Computed values

Crystal	Symmetry	Theory	Result
orthorhombic Cs3 F1 H2	Cmcm	PBEsol	formation enthalpy -1.02 eV/atom
tetragonal ordered Ba₀.₂₅Ca₀.₇₅MgPH	I4mm	PET-OMAD-S (machine-learned potential)	isotropic shear modulus μ (Hill approximation) 27.24 GPa; aggregate Young's modulus Y (VRH) 67.39 GPa; second-order elastic constant C11 93.34 GPa; second-order elastic constant C12 32.04 GPa; second-order elastic constant C13 29.65 GPa; second-order elastic constant C33 43.70 GPa